The (11-20) surface of SrNiCuSi (P-6m2) (8.1 Å film) was studied in HSE06 (remark: doubtful: it includes the strain energy of another functional's geometry), where its surface energy equals 1.12 J/m².

Within PBEsol, Cu5Ge(100) surface (C2/m, #12) (film thickness 11.4 Å) is found to have a surface energy of 1.65 J/m².